According to r²SCAN, KNaO in Cmmm has an energy of mixing from K2O and Na2O in the P42/mnm structure of 16.03 meV/atom.